First-principles data

crystal, space group, system, method, result
RuNbO4, P21/c, -, GGA-PBE, volume 11.1 Å³ per atom
Ga4SSe2Te, No. 160, -0.75% [11-20] uniaxial strain, LDA, computed band gap 0.17 eV